Calculated properties

Ag diffusion along the fcc Rh Σ3[1-10](112) STGB
functional: DFT (r2SCAN)
remark: this method missed its lab check
energy difference between substitutional Ag and the most stable state of Ag there: 0.00 eV
relative energy of the substitutional Ag–vacancy pair on Rh sites, referenced to the most stable Ag state there: 1.19 eV
energy of the Ag interstitial/interstitialcy relative to the lowest-energy Ag configuration there: 2.73 eV

Ag diffusion along the fcc Cu Σ3[1-10](111) STGB
functional: RPBE
remark: the same calculation in r2SCAN missed its lab check
energy difference between substitutional Ag and the most stable state of Ag there: 0.00 eV
relative energy of the substitutional Ag–vacancy pair on Cu sites, referenced to the most stable Ag state there: 0.87 eV